DFT results

pristine ruthenium (0001) substrate, O atom (in C5O5W; bonded to C; one of 3 alike) of reacted W(CO)6 (split into C5O5W (on Ru) and CO (on Ru)), at a coverage of 0.99/nm²
functional: RPBE ΔSCF on r2SCAN+rVV10 geometries
remark: its lab check passed, but had no case like this; other products may be lower
BE(O 1s) relative to the Fermi edge with single-line experimental calibration: 532.00 eV

HfO2(-111) (monoclinic, clean surface), ordered monolayer of the thiol C11H24OS (R-SH → RS* + H*, R = 11-hydroxyundecyl, H* on a surface anion), grafting density 4.58 molecules/nm², 2 per simulation cell
functional: rev-vdW-DF2
remark: not checked against measurements; protons moved, so the layer isn't quite the equation's product
grafting energy per molecule from the vapour onto the ungrafted surface (favourable when negative): -2.11 eV
monolayer formation energy per unit area from the uncoated surface and the gas (negative if favourable): -9.7 eV/nm²

dissociation of gaseous Rh(OH)2⁻ into Rh(OH)⁻ and OH
functional: ωB97M-V//ωB97X-D3(BJ)
remark: not checked against measurements; a ground state's spin is unsure; spin-contaminated
ΔE of dissociation at 0 K: 4.23 eV

solid C13H36Si4 (SMILES C[Si](C)(C)C([Si](C)(C)C)([Si](C)(C)C)[Si](C)(C)C), molecular crystal, P213, Z = 4 (primitive cell)
functional: rev-vdW-DF2
remark: this method missed its lab check on differences between like compounds; melting and decomposition are ignored; this functional's sublimation energies depend on the pseudopotentials
log10 VP (Pa, 25 °C): -2.7
log10 VP (Pa, 75 °C): -0.1
log10 VP (Pa, 125 °C): 1.8
log10 VP (Pa, 175 °C): 3.3
T_subl at p_sat = 1 Torr: 408 K

Ta2N (space group P-31m), dissolved Ru, rich limits set by the pure elements or spontaneous vacancies, ignoring other compounds
functional: PBEsol on r2SCAN geometries
remark: the same calculation in r2SCAN missed its lab check
equilibrium E_a for Ta-vacancy-assisted diffusion from the ground-state site, Ta-rich: 5.61 eV
equilibrium activation energy Q for diffusion via Ta vacancies in the N-rich limit, measured from its lowest-energy site: 4.03 eV

β2(2×4) reconstruction of otherwise bare GaAs(001), reaction Ga(CH3)2* → GaCH3* + CH3* (decomposition of an adsorbed fragment; the group's CH3 moves to a surface Ga atom that is two bonds from its site, and its Ga atom bonds to a surface As atom that is bonded to its site) at a threefold atom at the trench's edge and the dimer atom that it bears (Ga-CH3 and As-Ga(CH3)2), 2.55 nm² supercell
functional: transition-state theory on RPBE//r2SCAN+rVV10
remark: r2SCAN+rVV10 missed its lab check on barriers; the surface rearranged as it relaxed
log10 of the rate constant in s⁻¹ at 400 °C: 2.7
log10 of the rate constant in s⁻¹ at 550 °C: 4.5
log10 of the rate constant in s⁻¹ at 700 °C: 5.7

bare TiN(100) surface, reaction Hf(NMe2)3* → Hf(NMe2)2* + NMe2* (further dissociation; following Hf(NMe2)4 → Hf(NMe2)3* + NMe2*; the grafted Hf is bonded to one N of the surface), 1.16 nm² supercell
functional: transition-state theory on r2SCAN+rVV10
remark: not checked against measurements; its electronic state is in doubt
log10 of the rate constant in s⁻¹ at 100 °C: -10.3
log10 of the rate constant in s⁻¹ at 200 °C: -5.3
log10 of the rate constant in s⁻¹ at 300 °C: -2.1
log10 of the rate constant in s⁻¹ at 400 °C: 0.2

Si(100) 2×1 with both atoms of every dimer bearing one Br, etch step (*Si)2(*SiBr)SiBr + HBr(g) → (*Si)2SiBr2 + *SiHBr (HBr breaking the Si-Si dimer bond), 1.18 nm² supercell
functional: r2SCAN+rVV10
product-state length of the new Si-Br bond: 2.25 Å
product-state length of the new Si-H bond: 1.52 Å

the transition state of the gas-phase protolysis Ru(CH3)Cp(CO)2 + HCl → RuCpCl(CO)2 + CH4, singlet path, step 1 of 2
functional: ωB97X-D3(BJ)
scissile Ru–C bond distance: 2.30 Å
Ru–C Mayer BO (bond cleaved in the reaction): 0.60
scissile H–Cl bond distance: 1.77 Å
H–Cl Mayer BO (bond cleaved in the reaction): 0.42
Ru–Cl distance (bond formed in the reaction): 3.36 Å
Ru-Cl Mayer bond order (bond formed by the reaction): 0.11

O vacancy with added H near the interface of La-doped HfO2/SiO2 on Si(001), 0.2 Å into the amorphous HfO2 from interface 2, the first interface of SiO2 with HfO2
functional: HSE06
remark: one site in one model; includes a wider rearrangement of the stack; a lower structure may be missing; not checked against measurements
E_bind (isolated H atom reference, E_F = E_CBM(Si), > 0 if bound): 2.30 eV

SiMe3(NMe2) adsorbed on bare CoSi2(111), ending in a Si-Co-Si trilayer, intact molecule, surface coverage 0.91 nm^-2
functional: vdW-DF2
remark: not checked against measurements
adsorption energy (negative if bound): -0.62 eV

B2 MgTl (space group Pm-3m)
functional: r²SCAN
lattice constant a: 3.632 Å
experiment: a = 3.635 Å (CsCl type (B2))

dissociative electron attachment to gas-phase XeF4 yielding XeF3⁻ + F
functional: B2GP-PLYP-D3(BJ)//ωB97X-D3(BJ)
remark: not checked against measurements
thermodynamic energy threshold E_thr at 0 K: -2.03 eV

beta-trisilicon tetranitride (space group P6_3/m), Fe_Si defect, charge -2, spin 2, about Cs symmetry, nucleus: Fe with 4 N at 1.95 to 1.97 Å, part of the defect and with the most spin
functional: HSE06
remark: transition-metal guests' couplings missed their lab check; the orbital term is left out, and may be large
smallest-magnitude eigenvalue of the iron-57 hyperfine A-tensor: -7.54 MHz
⁵⁷Fe hyperfine coupling constant A_2 (principal values A_1, A_2, A_3 in order of magnitude): -10.8 MHz
⁵⁷Fe hyperfine A-tensor principal value (largest in magnitude): -25.6 MHz
⁵⁷Fe Fermi contact hyperfine term due to core spin polarization: -28.9 MHz

heavily silicon-doped GaAs (F-43m, 1.4×10²¹ dopant atoms/cm³ on 6.25% of the gallium sites), periodically repeated neutral dopants, lattice constants fixed at the undoped r2SCAN values, no SOC
functional: HSE06 on r2SCAN geometries
remark: not checked against measurements; the sampled k-points may miss some valleys
electron Fermi energy referenced to the conduction band edge: 0.846 eV

amorphous ternary oxide containing indium and gallium in a mole ratio of 1 to 2, O atom (bonded to 1 In and 3 Ga at 1.89 to 2.55 Å), sample 1, generated by quenching, no defect introduced
functional: r2SCAN with semicore states
remark: such values missed their lab check; a learned potential made the glass
¹⁷O quadrupolar coupling constant C_Q: 1.77 MHz

bare Cu(100), O atom (in O2; bonded to O, and to 2 Cu of the surface; one of 2 alike) of reacted O3 (split into O (on Cu) and O2 (on Cu)), coverage 0.99 per nm²
functional: r2SCAN+rVV10
remark: other products may be lower
oxygen–oxygen bond length: 1.48 Å
shortest O–Cu bond length to the surface: 1.91 Å
maximum O–Cu bond distance to the substrate: 2.00 Å
height relative to the topmost heavy atom of the surface before adsorption: 1.4 Å

an isolated pair of neutral N and Ti atoms, lowest electronic state found, relative to the separate atoms
functional: scalar-relativistic CCSD(T)
remark: not checked against measurements
interatomic potential at 0.35 Å: 964.3 eV
interatomic potential at 0.4 Å: 699.2 eV
interatomic potential at 0.45 Å: 520.4 eV
interatomic potential at 0.5 Å: 388.6 eV
interatomic potential at 0.6 Å: 212.5 eV
interatomic potential at 0.7 Å: 115.7 eV

H-terminated Si(001)-(2×1) with a subsurface C neighbour (one atom, just below the reaction site), reaction H(g) + H* → H2(g) (abstraction by a radical) at a surface Si atom, 2.36 nm² supercell
functional: r2SCAN+rVV10
ZPE correction to the adsorption energy of the unreacted adsorbed state: 0.01 eV
ZPE correction to the reaction energy, separated reactants → separated products: 0.05 eV

IGZO (ZnInGaO4) (space group R3m), Cr_i defect
functional: r²SCAN
remark: a lower state may be missing
unpaired electron number in the q = +3 state: 3
local magnetic moment on the Cr atom in charge state +3, within its PAW sphere: 2.61 Bohr magnetons

SiO2 (space group P3121), α-quartz structure, in uniaxial strain normal to (11-20), lateral lattice held
functional: PBEsol
remark: not checked against measurements; the crystal gives way abruptly
ideal strength with lateral strains fixed at zero (first peak in true stress): 40.6 GPa
engineering tensile strain at peak stress: 30.8 %

Mn occupying Ru sites at the coincidence-lattice interface of RuAl(110) against N-terminated TiN(111), solute on an Ru site 0.9 Å from the interface, one per 1.64 nm², 13:21 cell match, 11.3° rotation, TiN strain 1.7% and -1.2%
functional: r²SCAN
remark: not checked against measurements; an idealized interface, with no sites tried inside the TiN
E_seg relative to a substitutional site in bulk RuAl (negative if bound): -0.66 eV

O interstitial near the interface of noncrystalline SiO2 on noncrystalline InGaZnO4 (model 2), within the a-InGaZnO4 film, 1.1 Å away from interface no. 2, (2 In, 1 Zn)-coordinated at net charge +2, (2 In, 1 Zn)-coordinated at net charge -2
functional: HSE06
remark: one site in one model; a metastable level; not converged with the cell's size; this method missed its lab check; includes rebonding
vertical charge transition level above the VBM of amorphous InGaZnO4 (charge -1 → -2): 3.47 eV
Franck-Condon relaxation energy in charge state -2 after the vertical transition from -1: 1.99 eV
1D configuration coordinate offset ΔQ, charge states -1/-2: 14.5 amu^½ Å

the reactant complex of the gas-phase ligand exchange Pt(acac)2 + BH3 → PtH(acac) + BH2OC(CH3)(CHC(CH3)(O)), singlet; acac: acetylacetonate
functional: r2SCAN-D4//ωB97X-D3(BJ)
remark: not checked against measurements
enthalpy minus the summed enthalpies of the isolated reactants, all at 298 K: -63.0 kJ/mol